DFT results

Task: estimate the GGA-PBEsol result for the band of the O-H stretch of hydrogen-bonded OH bonded to Si (the higher in wavenumber of 2 such; one mode per cell) at the reacting site after the step O-H* + Hf(OMe)4 → O-Hf(OMe)3* + MeOH on SiO2(101) (α-cristobalite, 4.9 single silanols/nm²) (cell area 1.6 nm²) (remark: not checked against measurements; the product may have lower forms).
Answer: per-cell infrared absorption intensity for light polarized normal to the surface 300 km/mol

Q: What does GGA-PBEsol give for the band of the C-C stretch of CH3 bonded to C (one mode per cell) at the reacting site after the step Hf(NEtMe)4 → Hf(NEtMe)3* + NEtMe* on clean Si(100)-p(2×2) with buckled dimers (cell area 1.2 nm²) (remark: not checked against measurements; the product may have lower forms)?
A: The per-cell infrared absorption intensity for light polarized normal to the surface is 0.1 km/mol.